Simulation summary

According to B3LYP-D4/C-PCM with 12 explicit outer waters, aqueous [Ce(C2H5O7P2)(OH)(H2O)4] (dodecahedral, singlet, ligand bound by 3 phosphoryl O, protonated at alcohol O and phosphoryl O; ligand, in any protonation state: 1-hydroxyethane-1,1-diphosphonate) has an average bond distance between Ce and the phosphoryl O of the ligand of 2.393 Å, a mean Ce–OH bond distance of 2.157 Å, a ⟨r(Ce–OH2)⟩ of 2.503 Å, a number of solute–outer water hydrogen bonds with the solute as donor of 9 and a number of hydrogen bonds accepted from outer-sphere water molecules of 9.
At the r2SCAN+rVV10 level, the band of the symmetric Si-C stretch of CH3 bonded to Si (mixed with the Si-O stretch of O bonded to C and Si; motion of the slab's own bonds; one mode per cell) at the reacting site after the step O-H* + SiMe3(OMe) → O-SiMe2(OMe)* + CH4 on (101) surface of α-cristobalite SiO2 with 4.9 Q³ silanols/nm² (A_cell = 1.6 nm²) (remark: not checked against measurements; the product may have lower forms; less sure, as it couples to atoms that were held) shows an integrated IR absorption intensity per cell, polarised along the surface normal of 2.3 km/mol.